Calculated properties

We ran PBEsol+SOC on NiAs-type PtSb and found that its plasma energy is 6.1 eV, its root mean square Fermi speed is 0.78 ×10⁶ m/s, its coupling weighted logarithmic mean phonon energy is 8.2 meV, its coupling weighted root mean square phonon energy is 10 meV, its lambda times mean square phonon energy is 66 meV² and its phonon energy below which half of lambda lies is 7.1 meV.